1. BiMnO3 in C2/c, No. 15: r2SCAN+D3 (remark: the same as without the splitting, since it is a metal in r²SCAN+D3) highest Γ-point phonon frequency including LO-TO splitting 557 1/cm
2. tetragonal Na3SbS4 in P-421c: r2SCAN0 highest Γ-point phonon frequency including LO-TO splitting 423 1/cm
3. α-Sn in Fd-3m: PET-MAD, harmonic, on a structure that the potential relaxed and DFT didn't (remark: the same as without the splitting, since it has no polar mode) highest Γ-point phonon frequency including LO-TO splitting 180 1/cm [experiment: zone-centre LO phonon 6 THz (α, 90 K, inelastic neutron scattering)]
4. Nb2AlC MAX phase in P63/mmc: RPBE (remark: the same as without the splitting, since it is a metal in RPBE) highest Γ-point phonon frequency including LO-TO splitting 623 1/cm
5. FeSb2O4 in P42/mbc: revPBE highest Γ-point phonon frequency including LO-TO splitting 669 1/cm
6. 1T-ZrS2: PBE0 highest Γ-point phonon frequency including LO-TO splitting 359 1/cm
7. alpha-CsCl in Pm-3m: r2SCAN highest Γ-point phonon frequency including LO-TO splitting 157 1/cm, LO phonon frequency at Γ 157 1/cm [experiment: zone-centre LO phonon 160 cm⁻¹ (CsCl type)]
8. olivine LiNiPO4: revPBE+D3 (remark: D3 may have made this false) highest Γ-point phonon frequency including LO-TO splitting 1126 1/cm
9. FePS3 in C2/m, No. 12: revPBE+D3 (remark: D3 may have made this false) highest Γ-point phonon frequency including LO-TO splitting 575 1/cm
10. cubic BP: r2SCAN highest Γ-point phonon frequency including LO-TO splitting 821 1/cm, LO phonon frequency at Γ 821 1/cm [experiment: zone-centre LO phonon 829 cm⁻¹ (zincblende)]
11. spinel CdCr2O4 in Fd-3m, No. 227: r2SCAN+rVV10 (remark: with HSE06's ε∞) highest Γ-point phonon frequency including LO-TO splitting 696 1/cm
12. roquesite (CuInS2): HSEsol highest Γ-point phonon frequency including LO-TO splitting 357 1/cm
13. sylvanite AgAuTe4: AM05 (remark: the same as without the splitting, since it is a metal in AM05) highest Γ-point phonon frequency including LO-TO splitting 170 1/cm
14. rutile SnO2: r2SCAN+rVV10 highest Γ-point phonon frequency including LO-TO splitting 772 1/cm
15. ZnGa2O4 spinel: r2SCAN, harmonic highest Γ-point phonon frequency including LO-TO splitting 709 1/cm
16. rutile-type MnF2: revPBE highest Γ-point phonon frequency including LO-TO splitting 433 1/cm